Calculated properties

According to r2SCAN, MnP-type FeAs [Pnma] (+1.2% biaxial strain in the (010) plane) has a largest spin moment on one atom of 1.946 μB. Experimentally, unstrained FeAs (MnP type, Pnma) has an ordered moment of 0.5 μB (for Fe, double-helical spin order).